First-principles data

rev-vdW-DF2 run on transition state for P diffusion into Si-terminated ZrSi2(021), axes c < a < b, 1.6 P atoms/nm², between its most stable site on the surface and that up to 2.58 Å deep (remark: rough, as the saddle is mainly a motion of other atoms; the saddle leads to a state with a displaced host atom) finished: vibrational frequency of P in the fixed host (lower of two modes across the path) = 358 cm⁻¹, vibrational frequency of P in the fixed host (higher of two modes across the path) = 379 cm⁻¹
rev-vdW-DF2 run on transition state for P diffusion into Si-terminated PtSi(011), lattice parameters b < a < c, 1.3 P atoms per nm², connecting the favoured on-surface site and the favoured site in the top 2.37 Å (remark: the saddle leads to a state with a displaced host atom) finished: vibrational frequency of P in the fixed host (lower of two modes across the path) = 273 cm⁻¹, vibrational frequency of P in the fixed host (higher of two modes across the path) = 334 cm⁻¹